First-principles data

Task: estimate the HSEsol result for orthorhombic NbSi2 in Cmcm (remark: without LO-TO splitting).
Answer: maximum zone-center phonon frequency (no LO-TO splitting) 454 cm-1